Q: What does PET-OMAD-S (machine-learned potential) give for Sc3Rh2Au (P-3m1, #164)?
A: The shear modulus (Hill average) is 34.99 GPa, the Young's modulus (Hill average) is 96.24 GPa, the highest zone-centre vibration of the computed cell is 253.9 cm⁻¹, the energy of mixing from ScRh and ScAu in the Pm-3m structure is 45.1 meV/atom, the Poisson's ratio (Hill average) is 0.375 and the longitudinal speed of sound in a polycrystal is 4.480 km/s.

Q: What does GGA-PBEsol give for rock-salt MgS?
A: The shear modulus (Hill average) is 55.20 GPa, the Young's modulus (Hill average) is 134.3 GPa, the elastic constant C11 is 154.5 GPa, the elastic constant C12 is 41.42 GPa, the elastic constant C44 is 54.33 GPa and the highest zone-centre vibration of the computed cell is 306.7 cm⁻¹.

Task: estimate the PET-OMAD-S (machine-learned potential) result for delafossite CuInO2 (R-3m) (at 6 GPa).
Answer: shear modulus (Hill average) 28.67 GPa, Young's modulus (Hill average) 81.12 GPa, elastic constant C11 197.6 GPa, elastic constant C12 102.8 GPa, elastic constant C13 133.0 GPa and elastic constant C33 378.3 GPa

Experiment gives NaI (Fm-3m) at ambient pressure a shear modulus of 8.5 GPa (polycrystal, 298 K), a Young's modulus of 22 GPa, a C12 of 9 GPa (single crystal), a C44 of 7.37 GPa (single crystal, 293 K, ultrasonic) and a Poisson's ratio of 0.28. Experiment gives NaI (NaCl structure, Fm-3m) at ambient pressure a C11 of 30.25 GPa (single crystal, 298 K, adiabatic, ultrasonic).
Task: estimate the PET-OMAD-S (machine-learned potential) result for NaCl-type NaI (under an applied pressure of 1 GPa).
Answer: shear modulus (Hill average) 10.31 GPa, Young's modulus (Hill average) 26.49 GPa, elastic constant C11 45.30 GPa, elastic constant C12 8.18 GPa, elastic constant C44 6.80 GPa and Poisson's ratio (Hill average) 0.285

In experiments on KI (Fm-3m) at ambient pressure, the C12 is 4.4 GPa (single crystal, 298 K) and the Poisson's ratio is 0.3. In experiments on KI (NaCl structure, Fm-3m) at ambient pressure, the shear modulus is 5.96 GPa (polycrystal, 298 K, Voigt-Reuss-Hill average of single-crystal constants, from single-crystal elastic constants) and the Young's modulus is 15.34 GPa (polycrystal, 298 K, Voigt-Reuss-Hill average of single-crystal constants, from single-crystal elastic constants). In experiments on KI (cubic, Fm-3m) at ambient pressure, the C11 is 27.4 GPa (single crystal, 298 K). In experiments on KI (rocksalt, Fm-3m) at ambient pressure, the C44 is 3.7 GPa.
Task: estimate the PET-OMAD-S (machine-learned potential) result for KI (Fm-3m) (at 2 GPa).
Answer: shear modulus (Hill average) 6.89 GPa, Young's modulus (Hill average) 18.66 GPa, elastic constant C11 52.68 GPa, elastic constant C12 5.64 GPa, elastic constant C44 2.01 GPa and Poisson's ratio (Hill average) 0.354

Task: estimate the PET-OMAD-S (machine-learned potential) result for Sc2BiSb (P4/mmm, #123).
Answer: shear modulus (Hill average) 36.22 GPa, Young's modulus (Hill average) 92.22 GPa, highest zone-centre vibration of the computed cell 210.6 cm⁻¹, energy of mixing from ScSb and ScBi in the Fm-3m structure 2.506 meV/atom, Poisson's ratio (Hill average) 0.273 and longitudinal speed of sound in a polycrystal 4.096 km/s

Experiment gives InN (P63mc) a Debye temperature of 660 K (calorimetric, fit over narrow temperature range, heat capacity Debye fit).
Q: What does GGA-PBEsol give for InN (Cmc21)?
A: The shear modulus (Hill average) is 54.18 GPa, the Young's modulus (Hill average) is 143.4 GPa, the Poisson's ratio (Hill average) is 0.323, the longitudinal speed of sound in a polycrystal is 5.482 km/s, the transverse speed of sound in a polycrystal is 2.802 km/s and the elastic Debye temperature is 374.8 K.

Q: What does GGA-PBEsol give for ZnTeO4 (P2/c, #13)?
A: The shear modulus (Hill average) is 61.56 GPa, the Young's modulus (Hill average) is 161.2 GPa, the Poisson's ratio (Hill average) is 0.309, the longitudinal speed of sound in a polycrystal is 5.928 km/s and the transverse speed of sound in a polycrystal is 3.117 km/s.

In the lab, GaSb (F-43m) shows a shear modulus of 34 GPa (polycrystal, 298 K), a Young's modulus of 85 GPa (polycrystal, 298 K), a C11 of 88.5 GPa (single crystal, 298 K, adiabatic), a C12 of 40.33 GPa (cubic, single crystal, 298 K), a C44 of 43.2 GPa (zinc blende, 300 K) and a Poisson's ratio of 0.3 (sphalerite).
Task: estimate the GGA-PBEsol result for GaSb.
Answer: shear modulus (Hill average) 31.02 GPa, Young's modulus (Hill average) 77.52 GPa, elastic constant C11 80.85 GPa, elastic constant C12 36.96 GPa, elastic constant C44 39.11 GPa and Poisson's ratio (Hill average) 0.250